(101) surface of α-cristobalite SiO2 with 4.9 Q³ silanols per nm², reaction O-Sn(tBu)(NMe2)2* + NH3 → O-Sn(tBu)(NH2)(NMe2)* + HNMe2 (co-reactant's ligand exchange; following O-H* + Sn(tBu)(NMe2)3 → O-Sn(tBu)(NMe2)2* + HNMe2; the grafted Sn is bonded to one O of the surface), calculated in a cell of 1.63 square nanometers; transition-state theory on HSE06-D3(BJ)//r²SCAN+rVV10 with a CCSD(T) cluster correction (remark: r2SCAN+rVV10 missed its lab check on barriers; a lower path may exist); decadic logarithm of the rate of passage over the barrier (s⁻¹ per empty site) starting from gas at 1 Torr and 100 °C -4.2; decadic logarithm of the rate of passage over the barrier (s⁻¹ per empty site) starting from gas at 1 Torr and 200 °C -2.9; decadic logarithm of the rate of passage over the barrier (s⁻¹ per empty site) starting from gas at 1 Torr and 300 °C -2.1; decadic logarithm of the rate of passage over the barrier (s⁻¹ per empty site) starting from gas at 1 Torr and 400 °C -1.5; log10 of the first-order rate constant in s⁻¹ for barrier crossing from the adsorbed state at 100 °C -1.8; log10 of the first-order rate constant in s⁻¹ for barrier crossing from the adsorbed state at 200 °C 1.0